Calculated properties

- boron arsenide in F-43m, Ge on B's site at the B core of the 90° Shockley partial, Burgers vector 1/6⟨112⟩, line along ⟨110⟩, glide plane (111), core structure: glide set, with the double-period reconstruction, one defect per 13.5 Å of line: r2SCAN (remark: this method missed its lab check in Si; the clean dislocation would itself be charged; includes the potential of a charged line, which depends on the cell) binding energy to the dislocation in charge state +1 (positive = attractive) 1.56 eV
- SiC in P63mc, interstitial Si at the C core of the basal 90° Shockley partial, 4H polytype, Burgers vector 1/3⟨1-100⟩, line along ⟨11-20⟩, glide plane (0001), core structure: glide set, with the single-period reconstruction, one defect per 12.3 Å of line: HSE06 on r2SCAN geometries (remark: the same calculation in r2SCAN missed its lab check in Si; may include the metastable core's own relaxation) defect–dislocation interaction energy at E_F = E_g/2 above the VBM, attraction counted as positive, charge 0 at the core and +2 in bulk 6.02 eV, binding energy to the dislocation in charge state 0 (positive = attractive) 7.21 eV